1. diamond(100)(2×1) + 15.8 H/nm², adsorbed on the bare symmetric-dimer surface, 1.01 nm² cell: HSE06//r2SCAN+rVV10 (remark: r2SCAN+rVV10 missed its lab check on level shifts; r2SCAN+rVV10's magnetism here may be an artefact) HOMO level of the slab relative to vacuum -4.87 eV, LUMO energy of the slab with respect to the vacuum level -0.55 eV
2. hydroxylated α-cristobalite SiO2(101) (4.9 OH/nm², single silanols), etch step (*O)3SiF + H2S(g) → (*O)2SiF(SH) + *OH (H2S breaking the Si-O back bond), 1.63 nm² cell: r2SCAN+rVV10 pre-reaction highest occupied energy level of the slab with respect to vacuum -8.21 eV, vacuum-referenced lowest unoccupied eigenvalue of the slab prior to the step -1.53 eV, transition-state shift in the cell's outward dipole moment, referenced to the surface before the step 0.02 e Å
3. hydroxylated wurtzite ZnO(0001), with 5.6 bridging OH per nm², after adsorbing 7.4 HCl per nm², 1.08 nm² cell: HSE06//r2SCAN+rVV10 (remark: a rebuilt layer, which a real surface needn't reach; the polar slab has an unscreened field) HOMO level of the slab relative to vacuum -7.78 eV, LUMO energy of the slab with respect to the vacuum level -4.63 eV
4. amorphous HfO2 with 5.0 Cl per nm² put in place of OH, relative to a starting surface with 6.7 OH per nm², 1.20 nm² cell: HSE06//r2SCAN+rVV10 (remark: a rebuilt layer, which a real surface needn't reach; one patch of a glass that a learned potential made) HOMO level of the slab relative to vacuum -8.32 eV, LUMO energy of the slab with respect to the vacuum level -3.02 eV